Computed values

Sc₂InY₂N₅ [R3̄m]
functional: GGA-PBEsol
volume: 12.7 Å³ per atom

PbCaFeNbO₆ [F4̄3m]
functional: r²SCAN
largest spin moment on one atom: 4.136 μB

GeTe, isolated sheet, biaxially strained in plane by +1%
functional: WC
lowest optical phonon at the zone centre (negative if imaginary): 58.42 cm⁻¹

Ge₄SSe₂Te [Pm], uniaxial strain ε = +2% along [100]
functional: GLLB-SC
computed band gap: 1.19 eV

HgZn₅S₄Se₂ [Cm], biaxial ε_∥ = +1.5%, (001) plane
functional: r²SCAN
lattice constant a: 20.82 Å
lattice constant b: 3.963 Å
lattice constant c: 6.395 Å
density: 5.121 g/cm³
mean distance to the nearest neighbour: 2.387 Å
shortest distance from Hg to its first shell of neighbours: 2.533 Å

HfNbS4, sheet, +2.4% uniaxial strain along a shortest lattice vector, other dimensions held
functional: GGA-PBE
work function: 5.40 eV

SrLa2SnO6 [P21/c]
functional: GGA-PBEsol
electron effective mass: 0.51 electron masses

Na₃RbF₄ [Cmmm], Imma-ordered, unlike-pair fraction 42%
functional: SevenNet-0 (machine-learned potential)
formation energy: -2.61 eV per atom